Computed values

At the PBEsol+D3(BJ) level, a neutral aluminum-on-arsenic antisite in Al2AsP (P-4m2) (cell size N_atoms = 32) (remark: doubtful: the moment doesn't fit the electron count, so bands are partly filled on this k-mesh) shows a total spin magnetic moment of the cell of 1.683 μB and a highest spin magnetic moment among all atomic sites of 0.136 μB.
According to RPBE, nitrogen substituting for oxygen in zirconium oxide (P4_2/nmc) (1 in every 16 substituted) has a total spin magnetic moment of the cell of 1 μB and a highest spin magnetic moment among all atomic sites of 0.538 μB.
According to GGA-PBEsol, Bi substituting for Pb (8-fold site) in alpha-Pb3V2O8 (C2) (1 in 6) has a total spin magnetic moment of the cell of 0.999 μB and a highest spin magnetic moment among all atomic sites of 0.238 μB.
According to DFT-LDA, gallium substituting for manganese in cubic perovskite rubidium trifluoromanganate (Pm-3m) (1 in every 8 substituted) has a total spin magnetic moment of the cell of 4 μB and a highest spin magnetic moment among all atomic sites of 4.314 μB.
At the GGA-PBE level, gold substituting for zinc (site 2 of 3) in Cd2Hg3Zn3S8 (P3m1) (Au doping level: 16.7%) (remark: doubtful) shows a total spin magnetic moment of the cell of 0.123 μB and a highest spin magnetic moment among all atomic sites of 0.046 μB.
At the GGA-PBE level, phosphorus substituting for sulfur in wurtzite zinc(II) sulfide (P6_3mc) (P doping level: 5.56%) (remark: doubtful) shows a total spin magnetic moment of the cell of 0.000 μB and a highest spin magnetic moment among all atomic sites of 0.000 μB.
According to DFT-LDA, F substituting for O (site 2 of 3) in Li3CrO4 (Pmn21) (12.5% F) has a total spin magnetic moment of the cell of 3 μB and a highest spin magnetic moment among all atomic sites of 1.351 μB.
According to GGA-PBEsol, manganese substituting for zinc in MgZn2O3 (Imm2) (Mn doping level: 10%) has a total spin magnetic moment of the cell of 5.001 μB and a highest spin magnetic moment among all atomic sites of 4.275 μB.
According to GGA-PBEsol, Sr substituting for Y in LaYO3 (R32) (1 in 6) (remark: doubtful: the moment doesn't fit the electron count, so bands are partly filled on this k-mesh) has a total spin magnetic moment of the cell of 0.560 μB and a highest spin magnetic moment among all atomic sites of 0.084 μB.
According to WC, barium substituting for lanthanum in lanthanum(III) oxide (C2/m) (doped with 16.7% barium and biaxially strained by -4.5% in the (11-20) plane) (remark: doubtful) has a total spin magnetic moment of the cell of 0.000 μB and a highest spin magnetic moment among all atomic sites of 0.000 μB.
At the DFT-LDA level, silver substituting for cadmium in CdAl2SO3 (R-3m) (1 in every 4 substituted) (remark: doubtful) shows a total spin magnetic moment of the cell of 0.059 μB and a highest spin magnetic moment among all atomic sites of 0.014 μB.
According to GGA-PBE, a neutral zinc vacancy in CdZnSSe (Pmm2) (cell size N_atoms = 32) (remark: doubtful) has a total spin magnetic moment of the cell of 0.350 μB and a highest spin magnetic moment among all atomic sites of 0.027 μB.
At the GGA-PBEsol level, a neutral Mn vacancy in MnO (R-3m) (28-atom cell) shows a total spin magnetic moment of the cell of 3 μB and a highest spin magnetic moment among all atomic sites of 4.286 μB.
At the GGA-PBE level, a neutral magnesium vacancy in MgAlInTiN4 (P3m1) (cell size N_atoms = 32) (remark: doubtful: the moment doesn't fit the electron count, so bands are partly filled on this k-mesh) shows a total spin magnetic moment of the cell of 1.474 μB and a highest spin magnetic moment among all atomic sites of 0.140 μB.
At the GGA-PBE level, phosphorus substituting for oxygen (site 1 of 4) in Sr3Ti2SnO9 (P4/mmm) (1 in every 18 substituted) (remark: doubtful: the moment doesn't fit the electron count, so bands are partly filled on this k-mesh) shows a total spin magnetic moment of the cell of 0.882 μB and a highest spin magnetic moment among all atomic sites of 0.342 μB.
According to GGA-PBEsol, indium substituting for germanium in GeSi2O6 (C2) (1 in every 4 substituted) has a total spin magnetic moment of the cell of 1 μB and a highest spin magnetic moment among all atomic sites of 0.089 μB.
According to r2SCAN meta-GGA, a neutral hydrogen interstitial defect in Sr2NiTeO6 (I4/m) (cell size N_atoms = 30) has a total spin magnetic moment of the cell of 5.094 μB and a highest spin magnetic moment among all atomic sites of 1.594 μB.
At the PBE+D3(BJ) level, chlorine at a substitutional site in elemental selenium (P3_121) (Cl doping level: 3.7%) (remark: doubtful) shows a total spin magnetic moment of the cell of 0.174 μB and a highest spin magnetic moment among all atomic sites of 0.022 μB.
According to GGA-PBEsol, a neutral In vacancy in InAs (P3m1) (under +2% of biaxial strain in the (0001) plane, 36-atom cell) (remark: doubtful: the moment doesn't fit the electron count, so bands are partly filled on this k-mesh) has a total spin magnetic moment of the cell of 0.501 μB and a highest spin magnetic moment among all atomic sites of 0.060 μB.
According to PBE+D3(BJ), bismuth substituting for sulfur (site 2 of 2) in tungsten sulfide selenide (P-6m2) (1 in every 12 substituted) (remark: doubtful) has a total spin magnetic moment of the cell of 0.912 μB.
According to LAK, N substituting for O (site 9 of 10) in Ta2NbVO10 (Pm) (10% N) has a total spin magnetic moment of the cell of 1 μB and a highest spin magnetic moment among all atomic sites of 0.603 μB.
At the GGA-PBEsol level, Na substituting for Ba (site 1 of 3) in Ba5SrO6 (C2/m) (1 in 10) (remark: doubtful: the moment doesn't fit the electron count, so bands are partly filled on this k-mesh) shows a total spin magnetic moment of the cell of 0.790 μB and a highest spin magnetic moment among all atomic sites of 0.107 μB.
According to r2SCAN meta-GGA, Sb substituting for C in 3C-SiC (F-43m) (1 in 27) (remark: doubtful) has a total spin magnetic moment of the cell of 0.301 μB and a highest spin magnetic moment among all atomic sites of 0.004 μB.
At the SCAN level, a neutral Te-on-Ge antisite in α-GeTe (R3m) (32-atom cell) shows a total spin magnetic moment of the cell of 0.039 μB and a highest spin magnetic moment among all atomic sites of 0.010 μB.